TaMo2Se4Te2 (P3m1) by SCAN+rVV10 => cell volume per atom 22.9 Å³/atom
potassium tetratitanate (C2/m, No. 12), -2.4% uniaxial strain parallel to [010] by HSE (remark: doubtful: the k-points may have missed a band edge, or a crossing of bands) => conduction-band effective mass 2.18 m₀
H$_{4}$CdO$_{2}$F$_{2}$ (C2/m, No. 12) by RPA@r²SCAN => formation energy per atom -1.45 eV per atom
potassium hexafluoroantimonate(V) (Fm$\bar{3}$m, No. 225) by WC => cell volume per atom 23.7 Å³/atom